Calculated properties

## SnS2 [I-42d], (110) surface, 8.1 Å film
HSE06 results
⟨dNN⟩: 2.330 Å
slab thickness between the outermost nuclei: 8.234 Å
shortest nearest-neighbor distance: 2.199 Å

## BaCo2Si2(100) surface [I4/mmm], 7.8-Å-thick slab
r2SCAN results
⟨dNN⟩: 2.443 Å
slab thickness between the outermost nuclei: 5.108 Å
shortest nearest-neighbor distance: 2.193 Å

## CdCl2-type CdBr2, 2D slab, 3-layer-thick film
r2SCAN+D3(BJ) results
⟨dNN⟩: 2.788 Å
distance between the outermost atomic planes: 15.83 Å
mean spacing of neighbouring layers: 6.341 Å

## Ca3Pt4Si2 [C2/m], (010) surface, 6.4 Å film
r2SCAN results
⟨dNN⟩: 2.515 Å
slab thickness between the outermost nuclei: 4.380 Å
shortest nearest-neighbor distance: 2.284 Å

## TiRhZn(11-20) surface [P-3m1], 6.5-Å-thick slab
r2SCAN results
⟨dNN⟩: 2.523 Å
slab thickness between the outermost nuclei: 4.592 Å
shortest nearest-neighbor distance: 2.398 Å

## PtPd3Se8 [C2/m], 2D slab, 2-layer-thick film
r2SCAN+D3(BJ) results
⟨dNN⟩: 2.502 Å
distance between the outermost atomic planes: 7.729 Å
mean spacing of neighbouring layers: 5.084 Å

## Zr6CuTe2 [P-62m], (10-10) surface, 13.1 Å film
r2SCAN results
⟨dNN⟩: 2.819 Å
slab thickness between the outermost nuclei: 11.35 Å
shortest nearest-neighbor distance: 2.632 Å

## ordered Cd0.6Hg0.2Zn0.2S(11-20) surface [R3m], 4.1-Å-thick slab
HSE06 results
⟨dNN⟩: 2.400 Å
slab thickness between the outermost nuclei: 2.511 Å
shortest nearest-neighbor distance: 2.257 Å

## Sc5Ru4In [P4/mmm], (110) surface, 4.5 Å film
r2SCAN results
⟨dNN⟩: 2.621 Å
slab thickness between the outermost nuclei: 3.400 Å
shortest nearest-neighbor distance: 2.488 Å

## CaTi2WO8(100) surface [C2/m], 7.0-Å-thick slab
HSE06 results
⟨dNN⟩: 1.823 Å
slab thickness between the outermost nuclei: 6.385 Å
shortest nearest-neighbor distance: 1.698 Å

## CoPd(10-11) surface [R-3m], 9.1-Å-thick slab
PBEsol results
⟨dNN⟩: 2.467 Å
slab thickness between the outermost nuclei: 8.537 Å
shortest nearest-neighbor distance: 2.389 Å

## Fe4Ni3 [R3m], (11-20) surface, 4.9 Å film
r2SCAN results
⟨dNN⟩: 2.396 Å
slab thickness between the outermost nuclei: 3.925 Å
shortest nearest-neighbor distance: 2.350 Å

## RuPSe(010) surface [P21/c], 8.9-Å-thick slab
r2SCAN results
⟨dNN⟩: 2.322 Å
slab thickness between the outermost nuclei: 7.550 Å
shortest nearest-neighbor distance: 2.268 Å

## MgTe [R-3m], 2D slab, 3-layer-thick film
HSE06+D3 results
⟨dNN⟩: 2.777 Å
distance between the outermost atomic planes: 17.97 Å
mean spacing of neighbouring layers: 7.147 Å

## ZrTiGe [P-62m], (10-10) surface, 6.1 Å film
r2SCAN results
⟨dNN⟩: 2.677 Å
slab thickness between the outermost nuclei: 4.673 Å
shortest nearest-neighbor distance: 2.575 Å

## Sc2CoSiGe(010) surface [C2/m], 3.9-Å-thick slab
r2SCAN results
⟨dNN⟩: 2.410 Å
slab thickness between the outermost nuclei: 2.540 Å
shortest nearest-neighbor distance: 2.238 Å

## IrSbP [P21/c], (001) surface, 8.6 Å film
r2SCAN results
⟨dNN⟩: 2.375 Å
slab thickness between the outermost nuclei: 6.977 Å
shortest nearest-neighbor distance: 2.238 Å

## FeCo5Pd(11-20) surface [R3m], 3.8-Å-thick slab
PBEsol results
⟨dNN⟩: 2.329 Å
slab thickness between the outermost nuclei: 2.811 Å
shortest nearest-neighbor distance: 2.189 Å

## Au2Cu8Si, (100) film, about 13 Å thick (on the ordered crystal's own axes), with Li for the outermost Au
PBEsol results
⟨dNN⟩: 2.451 Å
distance between the outermost atomic planes: 12.09 Å
first-neighbor distance from a substitutional site to the film's host atoms: 2.539 Å

## CuAuSn(110) surface [F-43m], 6.4-Å-thick slab
r2SCAN results
⟨dNN⟩: 2.599 Å
slab thickness between the outermost nuclei: 4.336 Å
shortest nearest-neighbor distance: 2.580 Å

## Zr5AgIn4(110) surface [P4/mmm], 8.8-Å-thick slab
r2SCAN results
⟨dNN⟩: 3.045 Å
slab thickness between the outermost nuclei: 6.925 Å
shortest nearest-neighbor distance: 2.914 Å

## MgYSc(100) surface [P4/nmm], 8.4-Å-thick slab
r2SCAN results
⟨dNN⟩: 3.180 Å
slab thickness between the outermost nuclei: 6.887 Å
shortest nearest-neighbor distance: 3.049 Å

## MgY2(110) surface [P4/mmm], 5.2-Å-thick slab
r2SCAN results
⟨dNN⟩: 3.234 Å
slab thickness between the outermost nuclei: 2.944 Å
shortest nearest-neighbor distance: 3.190 Å

## Fe5Ga(100) surface [C2/m], 3.4-Å-thick slab
r2SCAN results
⟨dNN⟩: 2.334 Å
slab thickness between the outermost nuclei: 2.725 Å
shortest nearest-neighbor distance: 2.247 Å